DFT results

Crystal; Space group; Functional; Remark; Alloy formation enthalpy from the Pm3̄m parent compounds CsBiO₃ and KBiO₃ [meV atom⁻¹]
CsKBi2O6; Fm-3m; PBE+D3(BJ); doubtful: the cell and its end members may not have kept one structure; 9.782